crystal & symmetry & system & functional & remark & surface energy [J/m²] \\
\hline
O4 Si1 Zr1 & F-43m & (110) facet, d_slab = 11.7 Å & r2SCAN meta-GGA & doubtful: it includes the strain energy of another functional's geometry & 1.5 \\
Ge1 Pd2 Si1 & Pmc2_1 & (010) facet, d_slab = 6.2 Å & DFT (PBEsol) & - & 1.8 \\
Pd-Cu-Sn compound PdCuSn2 & Pnnm & (010) facet, d_slab = 10.6 Å & DFT (PBE) & - & 0.8 \\
ZrTiSi2 (zirconium titanium silicide) & Pmn2_1 & (110) facet, d_slab = 9.7 Å & DFT (PBE) & doubtful: it includes the strain energy of another functional's geometry & 1.8 \\
Ru-Ir compound RuIr & P4/mmm & (110) facet, d_slab = 3.8 Å & MACE-MPA-0 (machine-learned potential) & - & 2.8 \\
m-HfO2 & - & (010) facet, d_slab = 5.2 Å & SevenNet-l3i5 (machine-learned potential) & - & 2.2 \\
Cu3Au-type LiAu3 & - & (111) facet, d_slab = 9.2 Å & DFT (PBEsol) & - & 1.0 \\
nickeline (NiAs) & P63/mmc & (11-20) surface, 7.2 Å film & DFT (PBE) & doubtful: it includes the strain energy of another functional's geometry & 0.9 \\
Ta-Nb-Ru compound TaNbRu2 & P2/m & (100) facet, d_slab = 9.0 Å & r2SCAN meta-GGA & doubtful: it includes the strain energy of another functional's geometry & 2.3 \\
ZrGa2-type TiAl2 & - & (100) facet, d_slab = 3.9 Å & r2SCAN+D3(BJ)-ATM & - & 2.1 \\
CsCl-type RuAl & - & (110) facet, d_slab = 4.2 Å & WC & doubtful: it includes the strain energy of another functional's geometry & 2.6 \\
MgCoF4 & Cmmm & (010) surface, 9.9 Å film & CHGNet 0.3.0 (machine-learned potential) & - & 0.4 \\